{"compound": "a (110) superlattice of perovskite SrTiO3 and CaTiO3", "system": "3 and 1 cation planes in turn, stress-free, space group Pnc2", "method": "r2SCAN+rVV10", "remark": "not checked against measurements", "effective CN of Ca atoms": 8.3, "maximum Ca displacement from the ideal position [Å]": 0.34, "mean distance between titanium and its coordinating neighbours [Å]": 1.947, "minimum first-shell bond length R_min of Ti [Å]": 1.849, "effective CN of Ti atoms": 5.8, "maximum Ti displacement from the ideal position [Å]": 0.13}
{"compound": "polar Pca2₁ phase of ZrO₂ with 6.25 cat.% Ca and compensating vacancies on 3.12% of O sites", "system": "film constrained in plane to the (001) net of the polar phase, biaxially strained by -2%, own lowest-energy orientation, alloy modeled by one Zr₃₀Ca₂O₆₂ SQS", "method": "r2SCAN+rVV10", "average effective coordination number of Ca": 6.8, "average bond length lav of Ca [Å]": 2.355, "average effective coordination number of Zr": 6.6, "average bond length lav of Zr [Å]": 2.132, "average effective coordination number of O": 3.4, "average bond length lav of O [Å]": 2.139}